Simulation summary

Calculations on interstitial O at the Σ5 (210)[001] symmetric tilt grain boundary in fcc Cu (one O atom per 0.14 nm² of boundary, pulled along its normal at 0 K with the lateral lattice held, 30-site bicrystal 3.6 Å across at its narrowest with boundaries 12 Å apart, strain counted from the clean bicrystal's length, tension positive) with RPBE (remark: a rearranged structure's, as it has already given way in part) yield a normal component of stress at 27% extension of 10.3 GPa and a normal component of stress at 27.75% extension of 10.6 GPa.

With optB88-vdW//rev-vdW-DF2, we obtain for the reaction Rh(acac)(CO)2(g) + 1/2 CH3OH(g) → Rh(s) + Hacac(g) + 1/2 HCHO(g) + 2 CO(g) (Hacac: acetylacetone (enol), acac: acetylacetonate) (remark: this method missed its lab check, putting depositions too far uphill) an electronic energy change of the reaction, ΔE of 1.69 eV, a thermodynamic driving force as ΔG of reaction at 200 °C, each gas at 1 bar of 0.12 eV, a thermodynamic driving force as ΔG of reaction at 300 °C, each gas at 1 bar of -0.17 eV and a thermodynamic driving force as ΔG of reaction at 400 °C, each gas at 1 bar of -0.45 eV.

With r2SCAN, we obtain for an O atom (bonded to 2 In and 1 Ga; 3.00 Å from the defect) at interstitial H (charge -1; as H on metal; nearest metals In at 1.8 Å, In at 2.0 Å, Ga at 2.7 Å, In at 3.5 Å and In at 3.6 Å) in amorphous indium-gallium oxide (2:1 In:Ga) (remark: not checked against measurements; a learned potential made the glass; usually not the lowest form at this charge; includes a lasting rearrangement of the glass; without the cell's charged background, about 0.2 eV higher per unit of positive charge; with the core hole its sign may differ) an initial-state O 1s binding energy relative to the average for oxygen in the defect-free film of 0.02 eV and an initial-state chemical shift of the O 1s XPS binding energy from the same atom's defect-free value of -0.33 eV.

Calculations on a freestanding 1.19 nm (101) film of MoSi2 (space group I4/mmm, no. 139) (12 atomic layers, both faces Si-terminated and cut 0.99 Å above the next Mo layer, with 7.4 F atoms/nm² adsorbed in an ordered layer on the top face) with RPBE on rescaled r2SCAN geometries yield an electronic density of states D(E_F) per atom of the conducting material of 0.293 states/(eV atom).